First-principles data

Task: estimate the GGA-PBEsol result for Sn3ZnPt4Ce2 (P-4m2) (-1.5% isotropic strain within the (110) plane).
Answer: unit cell dimension a 4.446 Å, length of lattice vector c 10.58 Å, theoretical density 11.78 g/cc, average nearest-neighbour interatomic distance 2.728 Å, shortest Sn–neighbor distance in the first coordination shell 2.545 Å and largest Sn–ligand distance in the first coordination shell 2.631 Å

Task: estimate the GGA-PBEsol result for Co4HfGe3 (I4/mmm).
Answer: lowest optical phonon frequency at Γ (imaginary shown as negative) 94.55 cm^-1

Task: estimate the GGA-PBEsol result for YbLiTe2 (R-3m).
Answer: K0 37 GPa

Q: What does GGA-PBEsol give for hexagonal Gd2O3 (P-3m1)?
A: The unit cell dimension a is 3.706 Å, the length of lattice vector c is 5.834 Å, the theoretical density is 8.677 g/cc, the average nearest-neighbour interatomic distance is 2.299 Å, the shortest Gd–neighbor distance in the first coordination shell is 2.229 Å and the largest Gd–ligand distance in the first coordination shell is 2.581 Å.
Measurements on Gd2O3 (Ia-3) find a density of 7.41 g/cm³ (288 to 298 K).